Simulation summary

Crystal, Space group, Method, Magnetic moment [μB/atom]
Mn2GaSn2, Cmce, PBE, 0.96
W-Co-Ga compound W2CoGa, "Fm-3m, #225", r2SCAN, 0.49